Q: What does r²SCAN give for a (1 1 0)-oriented surface of NiAsSe (P213, #198) (outermost layer half a plane of Se, subsurface Ni2AsSe)?
A: The average surface stress (f_xx + f_yy)/2 (positive in tension) is 1.3 N/m.